Calculated properties

r2SCAN meta-GGA run on tetragonal CuCd2GaSe4 (I-42m, No. 121) finished: formation energy = -0.6 eV atom⁻¹
r2SCAN meta-GGA run on monoclinic Sc6Te2S (100) (P2_1/c, No. 14) finished: vacuum work function = 3.2 eV
r2SCAN meta-GGA run on CaCuSF (P4/nmm) finished: mean atomic volume = 15 Å^3/atom
r2SCAN meta-GGA run on monoclinic K3Ta12O31 (Pm, No. 6) finished: calculated density = 7.68 g/cc, energy above the lowest-energy combination of other phases = 78 meV/atom, cohesive energy E_c = 7.01 eV atom⁻¹, total density of states (TDOS) at E_F = 0.01 per eV per atom
r2SCAN meta-GGA run on monoclinic Ca2ScRuO6 (P2_1/c, No. 14) finished: calculated density = 4.52 g/cc, energy above the lowest-energy combination of other phases = -34 meV/atom, cohesive energy E_c = 5.92 eV atom⁻¹
r2SCAN meta-GGA run on L21 MgNi2Sn finished: calculated density = 7.58 g/cc, energy above the lowest-energy combination of other phases = 14 meV/atom, cohesive energy E_c = 3.80 eV atom⁻¹, total density of states (TDOS) at E_F = 0.48 per eV per atom
r2SCAN+rVV10, harmonic run on monoclinic Pa3Au4Zn2 (C2/m, No. 12) finished: 1D u_rms(Zn) at 298 K (r2SCAN) = 0.108 angstrom
anisotropic Eliashberg theory in r2SCAN run on monoclinic NdGaC (C2/m, No. 12) finished: superconducting transition temperature from anisotropic Eliashberg theory with the r2SCAN functional = 0.0 K